compound, space group, case, theory, result
Cs2La2TeSe3, #156, (11-20)-plane biaxial strain: +2%, hybrid DFT (HSE06), calculated lowest direct band-gap energy E_dir 2.739 eV; hole effective mass (harmonic mean over directions) 0.671 m_0; energy relative to the unstrained structure 5.400 meV/atom; direction-averaged in-plane stress σ_ip (positive for tension) 1.136 GPa
MoPdNi2Ge2, P4mm, +3.6% shear strain between [110] and [001], DFT (r2SCAN), "near-Fermi-level density of states (DOS, window half-width ≈ 0.2 eV) 0.800 states/eV per atom; energy relative to the unstrained structure 3.308 meV/atom; shear stress τ 2.165 GPa"